Computed values

## Ge-doped Si(001) with +2.7% applied strain in Sb ambient (Δμ_Sb = −0.48 eV)
LDA results
γ_surf: 0.915 J m⁻²
clearing potential Δμ_clear: -0.953 eV
average surface stress: 0.324 N/m
distance to the nearest phase transition: 0.44 eV